Relaxed structures from a DFT study of Ti at the coincidence interface of Mo(110) with two sheets of graphene

They can include metastable forms and reference structures, such as a clean host or a free molecule. Learned potentials proposed many of the starting structures, and made any amorphous part.

A periodic cell (127 Mo and 1 Ti atoms), relaxed in r2SCAN+rVV10:
128
Lattice="12.5754 0 0 0 12.5754 0 0 0 12.5754" pbc="T T T"
Ti 0 0 0
Mo 3.133 0.001 0
Mo 6.287 0.001 0
Mo 9.442 0 -0.001
Mo 0 3.133 0
Mo 3.145 3.146 -0.001
Mo 6.287 3.144 0
Mo 9.43 3.146 0
Mo 0 6.288 0
Mo 3.143 6.288 0
Mo 6.287 6.288 0
Mo 9.431 6.288 0
Mo 0 9.443 0
Mo 3.145 9.431 -0.001
Mo 6.287 9.432 -0.001
Mo 9.43 9.431 0
Mo 1.578 1.579 1.578
Mo 4.718 1.572 1.57
Mo 7.857 1.571 1.571
Mo 10.997 1.579 1.578
Mo 1.571 4.718 1.57
Mo 4.715 4.715 1.572
Mo 7.86 4.715 1.572
Mo 11.004 4.718 1.571
Mo 1.57 7.858 1.57
Mo 4.714 7.861 1.572
Mo 7.86 7.861 1.571
Mo 11.004 7.858 1.571
Mo 1.579 10.998 1.578
Mo 4.718 11.005 1.57
Mo 7.857 11.005 1.571
Mo 10.996 10.997 1.579
Mo 0 0.001 3.133
Mo 3.145 0.001 3.145
Mo 6.287 0.001 3.143
Mo 9.43 0 3.145
Mo 0 3.146 3.145
Mo 3.14 3.141 3.139
Mo 6.287 3.144 3.143
Mo 9.435 3.141 3.14
Mo 0 6.288 3.143
Mo 3.142 6.288 3.142
Mo 6.287 6.288 3.145
Mo 9.432 6.288 3.142
Mo 0 9.431 3.145
Mo 3.139 9.436 3.14
Mo 6.287 9.433 3.142
Mo 9.435 9.436 3.14
Mo 1.571 1.571 4.717
Mo 4.714 1.573 4.714
Mo 7.86 1.573 4.714
Mo 11.004 1.571 4.718
Mo 1.572 4.715 4.714
Mo 4.716 4.717 4.716
Mo 7.858 4.717 4.716
Mo 11.003 4.715 4.714
Mo 1.572 7.861 4.714
Mo 4.716 7.859 4.716
Mo 7.859 7.859 4.716
Mo 11.003 7.861 4.714
Mo 1.57 11.005 4.717
Mo 4.714 11.004 4.714
Mo 7.86 11.004 4.714
Mo 11.004 11.005 4.718
Mo 0 0.001 6.287
Mo 3.143 0.001 6.287
Mo 6.287 0.001 6.287
Mo 9.432 0.001 6.288
Mo 0 3.144 6.287
Mo 3.143 3.144 6.287
Mo 6.287 3.146 6.287
Mo 9.432 3.144 6.287
Mo 0 6.288 6.287
Mo 3.145 6.288 6.287
Mo 6.287 6.288 6.287
Mo 9.43 6.288 6.288
Mo 0 9.432 6.287
Mo 3.142 9.433 6.287
Mo 6.287 9.43 6.287
Mo 9.432 9.433 6.287
Mo 1.571 1.571 7.856
Mo 4.714 1.572 7.86
Mo 7.86 1.573 7.86
Mo 11.004 1.571 7.857
Mo 1.572 4.715 7.86
Mo 4.716 4.717 7.859
Mo 7.859 4.717 7.859
Mo 11.003 4.715 7.86
Mo 1.572 7.861 7.86
Mo 4.716 7.859 7.859
Mo 7.859 7.859 7.859
Mo 11.003 7.861 7.861
Mo 1.57 11.005 7.857
Mo 4.714 11.004 7.86
Mo 7.86 11.004 7.861
Mo 11.004 11.005 7.857
Mo 0 0.001 9.441
Mo 3.145 0.001 9.43
Mo 6.288 0.001 9.431
Mo 9.43 0.001 9.43
Mo 0 3.146 9.43
Mo 3.14 3.141 9.435
Mo 6.288 3.144 9.432
Mo 9.435 3.141 9.435
Mo -0.001 6.288 9.431
Mo 3.142 6.288 9.432
Mo 6.288 6.288 9.43
Mo 9.432 6.288 9.432
Mo 0 9.431 9.43
Mo 3.14 9.436 9.435
Mo 6.288 9.433 9.432
Mo 9.435 9.435 9.435
Mo 1.579 1.58 10.995
Mo 4.718 1.571 11.004
Mo 7.857 1.571 11.004
Mo 10.996 1.579 10.997
Mo 1.571 4.719 11.004
Mo 4.714 4.715 11.003
Mo 7.86 4.715 11.003
Mo 11.004 4.718 11.004
Mo 1.57 7.858 11.004
Mo 4.714 7.861 11.003
Mo 7.86 7.861 11.003
Mo 11.004 7.858 11.004
Mo 1.578 10.997 10.996
Mo 4.718 11.005 11.004
Mo 7.857 11.005 11.004
Mo 10.996 10.997 10.997

A periodic cell (128 Mo and 1 Ti atoms), relaxed in r2SCAN+rVV10:
129
Lattice="12.5754 0 0 0 12.5754 0 0 0 12.5754" pbc="T T T"
Mo 3.149 -0.001 0.003
Mo 0.021 3.132 0.003
Mo 3.163 3.141 0.003
Mo 9.463 3.11 0.004
Mo 0.008 6.28 0.002
Mo 3.051 6.274 0.015
Mo 0 9.426 0.003
Mo 3.139 9.437 -0.001
Mo 9.432 9.413 0.001
Mo 6.299 9.524 0.013
Mo 0.007 12.567 0.003
Mo 6.294 12.566 0.002
Mo 9.442 12.553 0.003
Ti 7.003 5.565 0.255
Mo 7.886 1.516 1.593
Mo 11.032 1.543 1.569
Mo 1.588 1.565 1.573
Mo 4.72 1.552 1.584
Mo 1.586 4.702 1.581
Mo 4.744 4.713 1.578
Mo 11.061 4.689 1.591
Mo 7.864 7.83 1.577
Mo 1.557 7.862 1.588
Mo 11.024 7.855 1.582
Mo 1.579 10.997 1.573
Mo 4.713 11.019 1.586
Mo 7.874 10.989 1.58
Mo 11.01 10.987 1.574
Mo 4.618 7.957 1.794
Mo 8.085 4.494 1.886
Mo 3.15 0.004 3.148
Mo 3.16 3.143 3.143
Mo 9.433 9.414 3.143
Mo 12.571 9.425 3.149
Mo 0.011 12.562 3.144
Mo 0.031 3.123 3.156
Mo 6.278 3.089 3.187
Mo 9.521 3.054 3.221
Mo 0.015 6.277 3.152
Mo 3.125 6.272 3.177
Mo 6.295 6.28 3.151
Mo 9.488 6.297 3.189
Mo 6.302 9.449 3.174
Mo 3.117 9.458 3.185
Mo 9.45 12.544 3.155
Mo 6.296 12.56 3.152
Mo 7.872 1.543 4.737
Mo 11.035 1.54 4.731
Mo 1.586 1.567 4.717
Mo 4.721 1.566 4.721
Mo 1.584 4.705 4.721
Mo 4.728 4.71 4.724
Mo 11.03 4.704 4.737
Mo 7.864 7.847 4.723
Mo 1.569 7.854 4.725
Mo 11.01 7.855 4.72
Mo 1.567 11.008 4.715
Mo 4.721 11.007 4.724
Mo 7.87 10.99 4.72
Mo 11.009 10.99 4.718
Mo 7.873 4.7 4.764
Mo 4.717 7.858 4.756
Mo 0 -0.001 6.285
Mo 3.148 0.008 6.284
Mo 0.022 3.139 6.293
Mo 3.157 3.141 6.29
Mo 6.296 3.132 6.298
Mo 9.452 3.122 6.302
Mo 0.006 6.282 6.29
Mo 3.146 6.278 6.285
Mo 6.297 6.278 6.292
Mo 9.442 6.278 6.297
Mo 3.137 9.438 6.276
Mo 6.297 9.429 6.283
Mo 9.433 9.418 6.288
Mo 12.565 9.428 6.286
Mo 6.293 12.569 6.289
Mo 9.434 12.553 6.293
Mo 7.873 4.7 7.836
Mo 1.554 7.856 7.837
Mo 4.72 7.854 7.811
Mo 1.549 11.025 7.842
Mo 4.717 11.022 7.838
Mo 1.58 1.571 7.859
Mo 4.721 1.57 7.86
Mo 7.867 1.553 7.857
Mo 11.021 1.552 7.861
Mo 1.581 4.702 7.86
Mo 4.728 4.711 7.863
Mo 11.02 4.705 7.856
Mo 7.863 7.845 7.862
Mo 11.004 7.852 7.86
Mo 7.871 10.993 7.858
Mo 11.002 10.994 7.86
Mo 3.032 9.542 9.331
Mo 0 -0.001 9.433
Mo 3.14 0.024 9.426
Mo 0.014 3.134 9.431
Mo 3.155 3.142 9.436
Mo 6.285 3.109 9.414
Mo 9.462 3.112 9.405
Mo 0 6.28 9.428
Mo 3.099 6.261 9.386
Mo 6.307 6.266 9.442
Mo 9.465 6.291 9.412
Mo 9.434 9.418 9.435
Mo 12.55 9.435 9.425
Mo 6.313 9.475 9.385
Mo 6.295 12.573 9.428
Mo 9.441 12.561 9.431
Mo 4.468 8.105 10.629
Mo 7.989 4.583 10.822
Mo 7.878 1.527 10.998
Mo 1.58 1.571 11.006
Mo 4.717 1.559 10.998
Mo 11.015 1.558 11.004
Mo 1.573 4.702 10.999
Mo 4.736 4.696 11.01
Mo 11.045 4.695 10.996
Mo 7.878 7.835 11.008
Mo 1.536 7.869 10.989
Mo 11.015 7.855 10.997
Mo 1.555 11.019 11.015
Mo 4.704 11.038 10.988
Mo 7.871 11 10.997
Mo 11.002 10.993 11.007
Mo 5.564 7.015 12.289
Mo 6.298 3.03 12.573
Mo 9.544 6.277 12.574

A periodic cell (88 C, 95 Mo and 1 Ti atoms), relaxed in r2SCAN+rVV10 with the first 60 atoms held:
184
Lattice="1.8149 10.2666 0 -9.9819 5.1333 0 1.5356 -0.8638 19.158" pbc="T T T"
C -5.473 10.73 13.515
C -4.086 11.024 13.556
C -4.894 8.398 13.664
C -3.52 8.694 13.7
C -5.863 9.403 13.68
C -3.122 10.023 13.72
C -6.438 11.729 13.681
C -6.036 13.057 13.738
C -4.665 13.352 13.743
C -3.699 12.345 13.768
C -5.284 7.086 13.942
C -6.088 4.4 14.004
C 2.191 6.304 14.019
C -2.564 7.698 13.98
C -7.204 9.109 14.049
C -6.99 14.052 14.034
C -4.173 2.376 14.132
C -4.732 4.732 14.127
C -8.411 5.111 14.133
C -7.046 5.419 14.098
C -4.325 6.07 14.054
C -2.96 6.374 14.087
C -6.639 6.76 14.107
C -1.772 10.313 14.091
C 1.794 4.966 14.169
C 1.209 7.289 14.19
C -7.604 7.77 14.231
C -1.184 7.99 14.183
C 1.611 8.627 14.218
C -0.783 9.33 14.216
C 0.599 0.989 14.321
C -1.795 1.696 14.327
C 0.995 2.318 14.279
C -3.769 3.719 14.279
C -2.386 4.034 14.284
C 0.403 4.657 14.289
C -1.989 5.363 14.285
C -0.193 6.996 14.263
C 0.618 9.624 14.3
C -1.373 11.651 14.26
C -0.797 0.695 14.408
C -1.396 3.029 14.396
C 0.005 3.324 14.389
C -0.593 5.658 14.356
Mo -6.158 7.075 16.447
Mo 1.085 1.962 16.542
Mo -7.962 4.524 16.469
Mo -5.227 4.489 16.457
Mo -2.489 4.467 16.54
Mo -3.43 7.044 16.461
Mo 2.043 7.047 16.482
Mo -0.707 7.073 16.534
Mo -7.042 9.609 16.457
Mo -4.327 9.641 16.536
Mo -1.64 9.649 16.503
Mo 1.114 9.608 16.546
Mo -5.235 12.199 16.531
Mo -2.529 12.222 16.48
Mo -1.604 1.899 16.568
Mo 0.206 4.518 16.552
Mo -0.411 2.792 1.749
Mo -9.495 5.361 1.746
Mo -6.784 5.371 1.736
Mo -4.059 5.37 1.744
Mo -1.322 5.363 1.747
Mo -7.679 7.932 1.73
Mo -4.962 7.936 1.736
Mo -8.587 10.503 1.745
Mo -5.87 10.5 1.734
Mo -3.145 10.494 1.747
Mo -6.776 13.067 1.739
Mo -4.057 13.066 1.742
Mo -3.147 2.798 1.754
Mo -2.227 7.926 1.753
Mo 0.491 7.933 1.753
Mo -0.421 10.498 1.753
Mo -1.33 1.515 3.982
Mo -7.683 4.082 3.967
Mo -4.96 4.087 3.961
Mo -2.227 4.085 3.973
Mo 0.485 4.085 3.973
Mo -8.596 6.642 3.976
Mo -3.132 6.644 3.971
Mo -5.875 6.653 3.96
Mo -0.412 6.659 3.991
Mo -6.782 9.216 3.96
Mo -4.045 9.215 3.96
Mo -1.323 9.216 3.977
Mo 1.39 9.22 3.982
Mo -7.682 11.789 3.972
Mo -4.962 11.787 3.963
Mo -2.226 11.783 3.973
Mo -5.868 10.506 6.144
Mo 0.493 0.231 6.221
Mo -3.134 2.814 6.199
Mo -0.424 2.793 6.212
Mo -6.778 5.365 6.182
Mo -4.057 5.368 6.181
Mo -1.338 5.354 6.228
Mo 1.378 5.368 6.198
Mo -7.703 7.932 6.186
Mo -4.955 7.931 6.151
Mo -2.231 7.923 6.209
Mo 0.485 7.933 6.232
Mo -3.119 10.509 6.173
Mo -0.379 10.489 6.245
Mo -6.803 13.089 6.202
Mo -4.034 13.079 6.174
Mo -2.221 4.085 8.337
Mo -5.862 6.643 8.319
Mo -6.757 9.192 8.307
Mo -4.077 9.247 8.302
Mo -4.947 11.815 8.303
Mo -1.352 1.543 8.359
Mo -7.647 4.101 8.359
Mo -4.927 4.074 8.351
Mo 0.493 4.112 8.413
Mo -0.401 6.64 8.41
Mo -8.609 6.688 8.366
Mo -3.154 6.66 8.388
Mo -1.374 9.213 8.393
Mo -7.647 11.756 8.37
Mo -2.22 11.763 8.376
Ti 1.372 9.203 8.688
C -5.05 10.601 10.431
C -5.851 7.974 10.465
C -4.452 8.267 10.51
C -4.057 9.597 10.535
C -2.671 9.917 10.53
C -6.448 10.307 10.476
C -4.65 11.936 10.528
C -5.645 12.936 10.484
C -7.054 4.006 10.591
C -5.653 4.301 10.646
C -5.253 5.639 10.626
C -6.247 6.637 10.577
C -6.846 8.977 10.559
C -7.434 11.312 10.611
C -3.258 12.246 10.624
C -7.042 12.643 10.599
C -8.044 4.997 10.683
C 1.171 5.863 10.667
C -7.645 6.34 10.658
C -3.475 7.257 10.685
C -2.105 7.563 10.691
C -8.234 8.665 10.658
C -1.702 8.908 10.661
C -2.272 11.259 10.71
C -4.667 3.315 10.777
C 0.765 4.524 10.797
C -3.867 5.931 10.785
C 0.21 6.877 10.78
C -8.626 7.326 10.822
C -0.339 9.231 10.803
C -1.148 6.549 10.86
C 0.621 8.211 10.866
C 1.983 8.509 10.886
C 2.381 9.834 10.907
C -0.398 0.577 11.103
C -3.315 3.608 11.127
C -2.912 4.935 11.087
C -1.544 5.236 11.132
C 0.046 10.555 11.06
C -0.924 11.558 11.054
C 0.004 1.907 11.158
C -0.577 4.23 11.151
C -2.351 2.609 11.288
C -0.964 2.903 11.326
Mo -7.05 5.779 18.643
Mo -4.331 5.792 18.639
Mo -5.224 8.355 18.645
Mo 0.213 0.649 18.712
Mo -6.164 3.217 18.651
Mo -3.448 3.212 18.683
Mo -0.698 3.217 18.725
Mo 2.048 3.225 18.672
Mo -1.609 5.785 18.701
Mo 1.135 5.793 18.677
Mo -2.511 8.34 18.674
Mo 0.207 8.346 18.686
Mo 2.923 8.355 18.676
Mo -6.143 10.931 18.655
Mo -3.435 10.905 18.666
Mo -0.722 10.904 18.691

A periodic cell (88 C, 95 Mo and 1 Ti atoms), relaxed in r2SCAN+rVV10 with the first 60 atoms held:
184
Lattice="1.8149 10.2666 0 -9.9819 5.1333 0 1.5356 -0.8638 19.158" pbc="T T T"
C -5.473 10.73 13.515
C -4.086 11.024 13.556
C -4.894 8.398 13.664
C -3.52 8.694 13.7
C -5.863 9.403 13.68
C -3.122 10.023 13.72
C -6.438 11.729 13.681
C -6.036 13.057 13.738
C -4.665 13.352 13.743
C -3.699 12.345 13.768
C -5.284 7.086 13.942
C -6.088 4.4 14.004
C 2.191 6.304 14.019
C -2.564 7.698 13.98
C -7.204 9.109 14.049
C -6.99 14.052 14.034
C -4.173 2.376 14.132
C -4.732 4.732 14.127
C -8.411 5.111 14.133
C -7.046 5.419 14.098
C -4.325 6.07 14.054
C -2.96 6.374 14.087
C -6.639 6.76 14.107
C -1.772 10.313 14.091
C 1.794 4.966 14.169
C 1.209 7.289 14.19
C -7.604 7.77 14.231
C -1.184 7.99 14.183
C 1.611 8.627 14.218
C -0.783 9.33 14.216
C 0.599 0.989 14.321
C -1.795 1.696 14.327
C 0.995 2.318 14.279
C -3.769 3.719 14.279
C -2.386 4.034 14.284
C 0.403 4.657 14.289
C -1.989 5.363 14.285
C -0.193 6.996 14.263
C 0.618 9.624 14.3
C -1.373 11.651 14.26
C -0.797 0.695 14.408
C -1.396 3.029 14.396
C 0.005 3.324 14.389
C -0.593 5.658 14.356
Mo -6.158 7.075 16.447
Mo 1.085 1.962 16.542
Mo -7.962 4.524 16.469
Mo -5.227 4.489 16.457
Mo -2.489 4.467 16.54
Mo -3.43 7.044 16.461
Mo 2.043 7.047 16.482
Mo -0.707 7.073 16.534
Mo -7.042 9.609 16.457
Mo -4.327 9.641 16.536
Mo -1.64 9.649 16.503
Mo 1.114 9.608 16.546
Mo -5.235 12.199 16.531
Mo -2.529 12.222 16.48
Mo -1.604 1.899 16.568
Mo 0.206 4.518 16.552
Mo -0.414 2.793 1.741
Mo -9.492 5.359 1.744
Mo -6.78 5.372 1.73
Mo -4.057 5.369 1.743
Mo -7.682 7.933 1.734
Mo -4.962 7.937 1.735
Mo -2.231 7.925 1.749
Mo 0.49 7.932 1.748
Mo -8.585 10.5 1.745
Mo -5.871 10.499 1.736
Mo -3.144 10.494 1.747
Mo -0.424 10.496 1.75
Mo -6.776 13.065 1.738
Mo -4.059 13.067 1.742
Mo -3.146 2.8 1.753
Mo -1.319 5.364 1.753
Mo -1.325 1.519 3.975
Mo -7.687 4.076 3.97
Mo -4.961 4.087 3.962
Mo -2.227 4.082 3.973
Mo 0.49 4.094 3.982
Mo -3.137 6.645 3.97
Mo -8.592 6.651 3.966
Mo -5.873 6.652 3.957
Mo -0.422 6.654 3.98
Mo -6.774 9.216 3.959
Mo -4.045 9.212 3.963
Mo -1.318 9.211 3.976
Mo 1.388 9.219 3.973
Mo -7.689 11.79 3.974
Mo -4.957 11.781 3.958
Mo -2.231 11.783 3.967
Mo 0.493 0.229 6.198
Mo -3.137 2.814 6.198
Mo -0.429 2.784 6.214
Mo -6.778 5.373 6.177
Mo -4.054 5.373 6.182
Mo -1.34 5.361 6.225
Mo 1.373 5.362 6.197
Mo -7.704 7.927 6.183
Mo -4.956 7.934 6.156
Mo -2.228 7.925 6.216
Mo 0.497 7.932 6.247
Mo -5.876 10.512 6.157
Mo -3.115 10.507 6.172
Mo -0.4 10.502 6.212
Mo -6.779 13.074 6.177
Mo -4.033 13.084 6.173
Mo -1.336 1.522 8.319
Mo -7.683 4.115 8.33
Mo -2.236 4.077 8.345
Mo -5.864 6.638 8.314
Mo -6.766 9.193 8.328
Mo -4.076 9.253 8.316
Mo -4.938 11.813 8.305
Mo -4.938 4.078 8.353
Mo 0.492 4.109 8.411
Mo -0.412 6.631 8.434
Mo -8.605 6.676 8.383
Mo -3.148 6.667 8.389
Mo -1.352 9.221 8.405
Mo 1.375 9.211 8.446
Mo -2.216 11.764 8.37
Ti -7.655 11.754 8.453
C -6.494 10.328 10.44
C -5.086 10.616 10.421
C -5.89 7.991 10.479
C -4.492 8.284 10.52
C -4.096 9.613 10.546
C -2.709 9.933 10.549
C -4.683 11.949 10.518
C -5.689 12.945 10.464
C -7.099 4.02 10.573
C -5.697 4.315 10.639
C -5.295 5.654 10.627
C 1.133 5.878 10.644
C -6.287 6.653 10.579
C -6.886 8.99 10.554
C -3.292 12.26 10.623
C -7.073 12.647 10.639
C -8.084 5.015 10.691
C -7.686 6.356 10.68
C 0.167 6.893 10.747
C -3.515 7.273 10.689
C -2.147 7.579 10.697
C -8.275 8.678 10.668
C -1.742 8.923 10.687
C -7.472 11.328 10.665
C -2.304 11.273 10.73
C 1.311 2.206 10.84
C -4.708 3.33 10.777
C 0.725 4.535 10.791
C -3.909 5.947 10.782
C -1.188 6.562 10.839
C 0.574 8.232 10.782
C 1.94 8.531 10.774
C -0.385 9.254 10.842
C 2.331 9.86 10.877
C -3.355 3.622 11.125
C -0.617 4.24 11.145
C -2.952 4.949 11.08
C -1.584 5.247 11.117
C -0.966 11.565 11.124
C -0.438 0.587 11.179
C -0.037 1.916 11.209
C 0.002 10.563 11.151
C -2.393 2.623 11.318
C -1.006 2.917 11.351
Mo -6.163 3.216 18.649
Mo -7.05 5.779 18.64
Mo -4.332 5.792 18.641
Mo -5.224 8.354 18.644
Mo 0.213 0.648 18.712
Mo -3.447 3.212 18.681
Mo -0.7 3.217 18.721
Mo 2.048 3.226 18.674
Mo -1.608 5.785 18.703
Mo 1.135 5.792 18.678
Mo -2.513 8.339 18.673
Mo 0.206 8.346 18.685
Mo 2.923 8.355 18.674
Mo -6.143 10.93 18.654
Mo -3.434 10.903 18.666
Mo -0.723 10.903 18.691

A periodic cell (88 C, 95 Mo and 1 Ti atoms), relaxed in r2SCAN+rVV10 with the first 60 atoms held:
184
Lattice="1.8149 10.2666 0 -9.9819 5.1333 0 1.5356 -0.8638 19.158" pbc="T T T"
C -5.473 10.73 13.515
C -4.086 11.024 13.556
C -4.894 8.398 13.664
C -3.52 8.694 13.7
C -5.863 9.403 13.68
C -3.122 10.023 13.72
C -6.438 11.729 13.681
C -6.036 13.057 13.738
C -4.665 13.352 13.743
C -3.699 12.345 13.768
C -5.284 7.086 13.942
C -6.088 4.4 14.004
C 2.191 6.304 14.019
C -2.564 7.698 13.98
C -7.204 9.109 14.049
C -6.99 14.052 14.034
C -4.173 2.376 14.132
C -4.732 4.732 14.127
C -8.411 5.111 14.133
C -7.046 5.419 14.098
C -4.325 6.07 14.054
C -2.96 6.374 14.087
C -6.639 6.76 14.107
C -1.772 10.313 14.091
C 1.794 4.966 14.169
C 1.209 7.289 14.19
C -7.604 7.77 14.231
C -1.184 7.99 14.183
C 1.611 8.627 14.218
C -0.783 9.33 14.216
C 0.599 0.989 14.321
C -1.795 1.696 14.327
C 0.995 2.318 14.279
C -3.769 3.719 14.279
C -2.386 4.034 14.284
C 0.403 4.657 14.289
C -1.989 5.363 14.285
C -0.193 6.996 14.263
C 0.618 9.624 14.3
C -1.373 11.651 14.26
C -0.797 0.695 14.408
C -1.396 3.029 14.396
C 0.005 3.324 14.389
C -0.593 5.658 14.356
Mo -6.158 7.075 16.447
Mo 1.085 1.962 16.542
Mo -7.962 4.524 16.469
Mo -5.227 4.489 16.457
Mo -2.489 4.467 16.54
Mo -3.43 7.044 16.461
Mo 2.043 7.047 16.482
Mo -0.707 7.073 16.534
Mo -7.042 9.609 16.457
Mo -4.327 9.641 16.536
Mo -1.64 9.649 16.503
Mo 1.114 9.608 16.546
Mo -5.235 12.199 16.531
Mo -2.529 12.222 16.48
Mo -1.604 1.899 16.568
Mo 0.206 4.518 16.552
Mo -0.413 2.797 1.748
Mo -9.492 5.362 1.737
Mo -6.779 5.37 1.732
Mo -4.054 5.37 1.747
Mo -7.678 7.931 1.729
Mo -4.963 7.936 1.736
Mo 0.489 7.932 1.749
Mo -8.585 10.5 1.742
Mo -5.869 10.499 1.732
Mo -3.143 10.493 1.745
Mo -6.776 13.066 1.738
Mo -4.056 13.067 1.739
Mo -3.145 2.799 1.75
Mo -1.319 5.365 1.753
Mo -2.229 7.926 1.751
Mo -0.42 10.497 1.754
Mo -1.325 1.517 3.976
Mo -7.682 4.085 3.959
Mo -4.954 4.09 3.961
Mo -2.223 4.091 3.983
Mo 0.49 4.085 3.97
Mo -8.592 6.648 3.966
Mo -3.135 6.649 3.969
Mo -5.87 6.658 3.957
Mo -0.417 6.651 3.983
Mo -6.781 9.218 3.961
Mo -4.041 9.214 3.962
Mo -1.322 9.213 3.976
Mo 1.389 9.214 3.98
Mo -7.683 11.785 3.964
Mo -4.955 11.783 3.954
Mo -2.225 11.788 3.969
Mo -5.864 10.503 6.138
Mo 0.497 0.235 6.198
Mo -3.131 2.814 6.199
Mo -0.428 2.791 6.214
Mo -6.777 5.371 6.176
Mo -4.055 5.374 6.182
Mo -1.342 5.368 6.237
Mo 1.362 5.369 6.213
Mo -7.702 7.927 6.186
Mo -4.954 7.932 6.153
Mo -2.215 7.925 6.229
Mo 0.496 7.937 6.233
Mo -3.114 10.509 6.174
Mo -0.392 10.501 6.214
Mo -6.777 13.073 6.164
Mo -4.031 13.083 6.169
Mo -1.331 1.517 8.332
Mo -7.672 4.112 8.334
Mo -2.219 4.095 8.339
Mo -5.87 6.641 8.317
Mo -6.76 9.195 8.318
Mo -4.075 9.264 8.314
Mo -7.627 11.741 8.349
Mo -4.945 11.825 8.288
Mo -4.94 4.075 8.35
Mo 0.498 4.094 8.426
Mo -8.613 6.67 8.383
Mo -3.175 6.69 8.413
Mo -1.346 9.235 8.416
Mo 1.389 9.178 8.416
Mo -2.208 11.775 8.37
Ti -0.415 6.644 8.563
C -5.089 10.642 10.428
C -5.895 8.017 10.469
C -4.494 8.309 10.516
C -4.098 9.638 10.542
C -2.712 9.956 10.547
C -6.493 10.351 10.458
C -4.689 11.976 10.517
C -5.687 12.979 10.475
C -7.102 4.05 10.581
C -5.699 4.343 10.638
C -5.299 5.682 10.628
C 1.124 5.908 10.64
C -6.293 6.679 10.579
C -6.89 9.018 10.56
C -7.476 11.358 10.601
C -3.295 12.287 10.607
C -7.081 12.685 10.577
C -8.091 5.045 10.702
C -7.691 6.384 10.692
C -3.517 7.297 10.68
C -2.14 7.597 10.673
C -8.28 8.707 10.68
C -1.745 8.95 10.688
C -2.307 11.3 10.72
C -4.71 3.357 10.766
C 0.721 4.565 10.804
C -3.911 5.973 10.786
C 0.167 6.919 10.828
C 0.566 8.255 10.793
C 1.932 8.565 10.766
C 1.307 2.235 10.858
C -1.188 6.591 10.915
C -0.392 9.281 10.857
C 2.329 9.887 10.903
C -3.358 3.649 11.122
C -2.956 4.975 11.088
C -1.587 5.276 11.15
C -0.97 11.594 11.115
C -0.441 0.615 11.192
C -0.04 1.943 11.223
C -0.619 4.267 11.169
C -0.003 10.589 11.155
C -2.398 2.65 11.317
C -1.008 2.946 11.366
Mo -6.162 3.217 18.648
Mo -7.049 5.78 18.643
Mo -4.33 5.792 18.639
Mo -5.224 8.354 18.643
Mo 0.213 0.649 18.708
Mo -3.447 3.212 18.681
Mo -0.698 3.218 18.723
Mo 2.048 3.226 18.674
Mo -1.608 5.785 18.703
Mo 1.135 5.792 18.678
Mo -2.511 8.339 18.673
Mo 0.207 8.345 18.685
Mo 2.923 8.355 18.674
Mo -6.142 10.931 18.654
Mo -3.434 10.904 18.666
Mo -0.721 10.903 18.691
